[r²SCAN+U+rVV10] Cu₂TaO₄Cl (P1̄, No. 2): largest atomic moment = 0.69 μB, magnetisation = 0.00 T, lead of parallel spins over the best other order = -10.1 meV per magnetic atom
[DFT (r2SCAN)] Gd₂IrO₆ (P2₁2₁2₁, No. 19): largest atomic moment = 6.86 μB, magnetisation = 0.00 T, lead of parallel spins over the best other order = -17 meV per magnetic atom